{"compound": "rock-salt ScSe", "method": "r2SCAN+rVV10", "near-Fermi-level density of states (DOS, window half-width ≈ 0.4 eV) [states/eV per atom]": 0.632}
{"compound": "orthorhombic Sc₆Cu₅Zn intermetallic", "space_group": "Cmmm", "system": "W_Sc (next to 7 Cu, 6 Sc and 1 Zn), substitution level 1/18", "method": "HISS", "near-Fermi-level density of states (DOS, window half-width ≈ 0.4 eV) [states/eV per atom]": 0.510}
{"compound": "monoclinic NiAgRuCu₂Al₅", "space_group": "Cm", "method": "revTPSS", "near-Fermi-level density of states (DOS, window half-width ≈ 0.4 eV) [states/eV per atom]": 0.354}
{"compound": "BaPt4Ge12", "space_group": "Im-3", "method": "rev-vdW-DF2", "near-Fermi-level density of states (DOS, window half-width ≈ 0.4 eV) [states/eV per atom]": 0.509}
{"compound": "orthorhombic lanthanum zinc oxide La₃ZnO", "space_group": "Imma", "system": "Cᵢ⁰, 30-atom host supercell", "method": "TM", "remark": "doubtful: the cell, or its vacuum, may be too small for this result", "near-Fermi-level density of states (DOS, window half-width ≈ 0.4 eV) [states/eV per atom]": 0.728}
{"compound": "trigonal Sc₃RuCoGa₄ intermetallic", "space_group": "P3", "system": "V_Sc⁰, 27-atom host supercell", "method": "HSE12s", "near-Fermi-level density of states (DOS, window half-width ≈ 0.4 eV) [states/eV per atom]": 0.427}
{"compound": "cubic MgPt₃ intermetallic", "space_group": "Pm3̄m", "system": "V_Mg⁰, 32-atom host supercell", "method": "HSE06", "near-Fermi-level density of states (DOS, window half-width ≈ 0.4 eV) [states/eV per atom]": 0.659}
{"compound": "rhombohedral tantalum palladium carbide Ta₂PdC", "space_group": "R3̄m", "system": "Pd_Ta⁰, 28-atom host supercell", "method": "PBEsol", "near-Fermi-level density of states (DOS, window half-width ≈ 0.4 eV) [states/eV per atom]": 0.528}
{"compound": "monoclinic lanthanum iridium oxide La₅Ir₂O₁₂", "space_group": "C2/m", "system": "V_O⁰ (site 1 of 4), 38-atom host supercell", "method": "PBEsol", "remark": "doubtful: the average over energy may be far from the value at the Fermi level itself, and can even change the other way", "near-Fermi-level density of states (DOS, window half-width ≈ 0.4 eV) [states/eV per atom]": 0.404}
{"compound": "MnCo2Ge", "space_group": "P4/mmm", "system": "neutral Ge-on-Co antisite, 32-atom cell", "method": "r2SCAN", "near-Fermi-level density of states (DOS, window half-width ≈ 0.4 eV) [states/eV per atom]": 0.344, "degree of spin polarisation around EF [%]": 40.23, "total magnetic moment per cell [Bohr magnetons]": 41.24, "largest on-site spin moment [Bohr magnetons]": 3.311}
{"compound": "tetragonal Pt₃Cu₂Al₁₀ intermetallic", "space_group": "I4/mmm", "method": "r2SCAN", "near-Fermi-level density of states (DOS, window half-width ≈ 0.4 eV) [states/eV per atom]": 0.346}
{"compound": "Hf6PtAl2", "space_group": "P-62m", "system": "neutral H interstitial, 27-atom cell", "method": "r2SCAN", "near-Fermi-level density of states (DOS, window half-width ≈ 0.4 eV) [states/eV per atom]": 0.683}
{"compound": "rhombohedral Y₈As₃Te₄S", "space_group": "R3̄m", "method": "PBEsol", "near-Fermi-level density of states (DOS, window half-width ≈ 0.4 eV) [states/eV per atom]": 0.367, "shear modulus (VRH average) [GPa]": 45.78, "VRH Young's modulus [GPa]": 114.3, "elastic stiffness c11 [GPa]": 134.6, "elastic stiffness c12 [GPa]": 36.57, "elastic stiffness c13 [GPa]": 55.52}
{"compound": "Ta₂GaC MAX phase", "system": "In_Ga, substitution level 1/8", "method": "HSE06", "near-Fermi-level density of states (DOS, window half-width ≈ 0.4 eV) [states/eV per atom]": 0.291}
{"compound": "Zr2PtNi3Si4", "space_group": "P-4m2", "system": "neutral Zr-on-Ni antisite (5-fold site), 40-atom cell", "method": "PBEsol", "near-Fermi-level density of states (DOS, window half-width ≈ 0.4 eV) [states/eV per atom]": 0.526}
{"compound": "tetragonal barium strontium bismuth oxide Ba₂Sr₄Bi₃O₂", "space_group": "I4/mmm", "method": "r2SCAN", "near-Fermi-level density of states (DOS, window half-width ≈ 0.4 eV) [states/eV per atom]": 0.599}